DFT results

According to PBEsol, Ba substituting for Ca in CaLi2 [I41/amd] (1 in 8) has a substitution energy of 0.22 eV.
According to r2SCAN+rVV10, Si incorporated on the Al sublattice in ordered MgAl0.5In0.5 [P2/m, #10] (1-in-8 replacement) has a substitution energy of 0.37 eV.
At the r2SCAN level, Bi incorporated on the Ge sublattice (next to 5 Ge and 5 W) in Ge1 Si1 W1 [Amm2, #38] (1-in-8 replacement) shows a substitution energy of 2.99 eV.
At the SevenNet-l3i5 (machine-learned potential) level, Sb substituting for Te (site 5 of 5) in Hg4ZnTe5 [Cm] (1 in 15) shows a substitution energy of 0.31 eV.